compound & space group & system & method & remark & result \\
\hline
K$_{2}$LaCuNbO$_{7}$ & I4mm & - & r²SCAN & - & volume 13.8 Å³/atom \\
Be$_{2}$SiS$_{4}$ & I$\bar{4}$2m & - & r²SCAN & - & density 2.42 g/cm³; energy above competing phases 42 meV/atom; cohesive energy 4.42 eV/atom \\
KPrGeSe$_{4}$ & P2$_{1}$ & - & GGA-PBE & 4f moments left out & net moment 0.00 μB/atom \\
Zr$_{3}$AlC$_{2}$ MAX phase & P6$_{3}$/mmc & ion: Cu, by: interstitial, directions: 1 & a learned potential (on structures that it relaxed and DFT didn't) & - & migration barrier for interstitial Cu, by a learned potential 0.53 eV \\